First-principles data

Ca2 Cu1 Fe1 O3 S1(100) slab (space group P4/nmm), Ca2 Cu1 Fe1 O3 S1 termination above Ca2 Cu1 Fe1 O3 S1, from the bulk band edges / HSE06 / conduction band minimum below the vacuum level 1.79 eV
C20H32CdN4O6S2 (space group P-1), (110) surface, ending in OH2 over OH2 and CH, from the bulk band edges / r2SCAN+rVV10 / conduction band minimum below the vacuum level 2.93 eV
CuP15 (space group P-1), (1-10) surface, ending in P over P, P, 2 P, P and P, from the bulk band edges / r2SCAN+rVV10 / conduction band minimum below the vacuum level 4.27 eV
K6Co2O5 (space group P42/mnm), (110) surface, ending in K6Co2O6 over K, from the bulk band edges / r2SCAN+U (remark: The ionisation energy lies outside the usual range, so it may be wrong) / conduction band minimum below the vacuum level 0.47 eV
RbMnCl₃·2H₂O(011) slab (space group P1̄), Rb termination above Cl, from the bulk band edges / HSE06 / conduction band minimum below the vacuum level 1.42 eV
Ba2P2O7 (space group Pnma), (011) surface, ending in half a plane of Ba over O, from the bulk band edges / HSE06 / conduction band minimum below the vacuum level -0.98 eV
weberite-type La₃NbO₇(110) slab (space group Pnma), half a plane of O termination above O, O, 2 O, 2 O, 2 La, La₂Nb₂, 2 La, 2 O, 2 O, O, O, 2 O and O, from the bulk band edges / HSE06 / conduction band minimum below the vacuum level 2.34 eV
Rb₂RuO₄ (rubidium ruthenate) (space group Pnma), (001) slab, Rb termination above 2 O, from the bulk band edges / r2SCAN / conduction band minimum below the vacuum level 2.14 eV